Simulation summary

compound, space group, system, functional, IP [eV]
LaBiAl₂O₆ (1 0 0) surface, No. 121, t_film = 10.7 Å, HSE06@PBE, 7.0